Computed values

When Y_Hf in m-HfO₂ (net spin 1 μB at charge 0 and 0 μB at charge -1) is calculated with HISS (remark: the same atoms are lower as another defect; such values missed their lab check), the effective phonon energy ħΩ in charge state 0, along the 0/-1 configuration coordinate is 26 meV, the ΔE_rel at q = -1, initial geometry q = 0 is 1.47 eV, the Huang–Rhys factor in charge state -1, starting from the geometry of charge state 0 is 46, the effective phonon energy ħΩ in charge state -1, along the 0/-1 configuration coordinate is 28 meV and the photoluminescence linewidth at 0 K for recombination of a conduction-band electron with the defect in charge state 0 is 0.55 eV.